## LiAlS2 (I-42d)
DFT-PBEsol results
polycrystalline shear modulus in the Voigt-Reuss-Hill approximation: 20.65 GPa
E_Hill: 54.25 GPa
elastic stiffness c11: 68.77 GPa
elastic stiffness c12: 32.04 GPa
elastic stiffness c13: 43.22 GPa
elastic stiffness c33: 61.69 GPa